Computed values

DD-PBE0 on HSE06 geometries predicts that a Sr dopant on a Ga site in gallium nitride (charge 0, spin 1/2, about Cs symmetry, nucleus: Ga with 4 N at 1.92 to 1.98 Å, 1.98 Å from the atom with the most spin) (remark: the isotropic part lacks core polarization) has a Fermi contact term for ⁶⁹Ga of -68.5 MHz and an axial hyperfine coupling constant b of ⁶⁹Ga (with A∥ = a + 2b) of -2.30 MHz.